Simulation summary

MS-PBEl predicts that the (001) surface of CrRh2 (I4/mmm) (11.0 Å film) (remark: doubtful: it includes the strain energy of another functional's geometry) has a surface energy per unit area of 2.18 J m-2.